Calculated properties

| compound | symmetry | case | functional | result |
|---|---|---|---|---|
| Li7Ag2 | P-31m | - | MS2 | DOS within ~0.2 eV of E$_F$ 0.365 states/eV per atom |
| tetragonal Fe$_3$TiTl$_2$ | P4/mmm | - | PBEsol+DMFT | largest long-lived d-shell local moment in the paramagnetic state 2.193 Bohr magnetons; largest unscreened (instantaneous) d-shell local moment 2.502 Bohr magnetons |
| tetragonal Mo$_{13}$TaTi$_2$ | P4/mmm | - | PET-MAD-S 1.6 (machine-learned potential) | E$_{form}$ -0.12 eV atom⁻¹ |
| tetragonal Hg$_2$NiPd | P4/mmm | - | PET-OMat-S (machine-learned potential) | elastic tensor component C$_{44}$ 50.42 GPa; Poisson's ratio from the Hill-averaged bulk and shear moduli 0.373; aggregate compressional wave velocity V$_P$ 3.380 km s⁻¹; shear sound speed (polycrystalline) 1.519 km s⁻¹; Debye temperature from elastic constants 198.4 K |
| tetragonal CuMgRbTe$_2$ | I-4m2 | +3% uniaxial deformation along [110] | DFT-r2SCAN | calculated minimum direct energy gap 2.083 eV |
| monoclinic Cu$_2$HgS$_2$SeSiTe | Cm | +3% [001] uniaxial strain, lateral dimensions fixed | DFT-r2SCAN | strain energy E$_s$ 6.166 meV/atom; σ$_{uniaxial}$ (tensile > 0) 2.905 GPa |
| trigonal MoSe$_3$Te$_3$Ti$_2$ | P3m1 | - | r2SCAN+rVV10 | average volume per atom 24.2 A^3/atom |
| rubidium molybdenum sulfide (Rb₄MoS₄) | P4̄3m, cubic | +2.4% shear strain between [110] and [001] | WC | highest spin magnetic moment among all atomic sites 1.415 Bohr magnetons |